DFT results

L10 NiZn | r²SCAN, from the Fermi surface | average unscreened plasma frequency 6.48 eV
Hf4SiC2 (Cmcm) | r²SCAN, from the Fermi surface | average unscreened plasma frequency 3.50 eV
h-TiAl₂ | r²SCAN, from the Fermi surface | average unscreened plasma frequency 3.54 eV
ZrTa₃C₄ (I4/mmm, tetragonal) | r²SCAN, from the Fermi surface | average unscreened plasma frequency 6.96 eV